compound, symmetry, system, theory, work function [eV]
Bi1 Ga1 Ge2(110) slab, #122, film thickness 6.4 Å, WC, 4.44